Simulation summary

crystal  system  theory  remark  vertical transition energy for radiative electron capture, initial charge state +1 [eV]  Franck-Condon photoionization energy for electron release from charge 0 [eV]
baddeleyite-type hafnium(IV) oxide  vacancy–Nb defect pair (V$_\text{O}$–Nb$_\text{Hf}$), on the O site with 4 Hf neighbours at a mean 2.20 Å, net spin 0 μB at charge +1 and 1 μB at charge 0  HSE06  such energies were too low in their lab check  1.01  2.67